Calculated properties

PBEsol gives trigonal ordered Ge0.25Si0.75O2 (P321) ((0001) in-plane biaxial strain of -1%) (remark: doubtful) a maximum first-shell bond length around oxygen of 1.755 Å.